First-principles data

Formula	System	Functional	Bader charge of the reacting Cu atom at the transition state [e]	Bader charge of the reacting C atom at the transition state [e]	Bader charge of the reacting S atom at the transition state [e]
pristine Cu(111)	reaction C6H13S* → C6H13* + S* at a full inhibitor layer of hexanethiol (bound by HexSH → C6H13S* + ½ H2; 6.1 per nm²), supercell area of 1.48 nm²	r2SCAN+rVV10	0.32	-0.16	-0.60